First-principles data

1. intermetallic Ru2Al3 [I4/mmm], vacancy-assisted chromium migration, on the Ru sublattice, in a pair with one Ru vacancy: PBEsol on r2SCAN geometries (remark: not checked against measurements) binding energy of the solute–vacancy pair (positive values mean binding) 0.02 eV
2. ZrB2 [P6/mmm], K migration by the vacancy mechanism, on Zr's site, paired with a vacancy of Zr: r²SCAN (remark: not checked against measurements; may not be converged with the cell's size) binding energy of the solute–vacancy pair (positive values mean binding) -0.36 eV
3. Ni2Al3 [P-3m1], Zn migration by the vacancy mechanism, on Ni's site, paired with a vacancy of Ni: PBEsol on r2SCAN geometries (remark: not checked against measurements) binding energy of the solute–vacancy pair (positive values mean binding) 0.11 eV
4. hafnium carbide [Fm-3m], vacancy-assisted nickel migration, on the C sublattice, in a pair with one C vacancy: r²SCAN (remark: not checked against measurements) binding energy of the solute–vacancy pair (positive values mean binding) 0.14 eV
5. titanium monosilicide [Pnma], vacancy-assisted iridium migration, substituting for Ti, with an Ti vacancy partner, cell setting b < c < a: r²SCAN (remark: not checked against measurements) binding energy of the solute–vacancy pair (positive values mean binding) 0.60 eV
6. molybdenum phosphide [P-6m2], vacancy-assisted tungsten migration, on the Mo sublattice, in a pair with one Mo vacancy: PBEsol on r2SCAN geometries (remark: not checked against measurements; a structure wasn't relaxed in its final electronic state) binding energy of the solute–vacancy pair (positive values mean binding) 0.11 eV
7. ruthenium aluminide [Pm-3m], vacancy-assisted scandium migration, on the Al sublattice, in a pair with one Al vacancy: r²SCAN (remark: not checked against measurements; a structure wasn't relaxed in its final electronic state; the vacancy wasn't relaxed in its final electronic state; in the lowest pair an atom of Ru has filled the Al vacancy and left its own site empty) binding energy of the solute–vacancy pair (positive values mean binding) 0.19 eV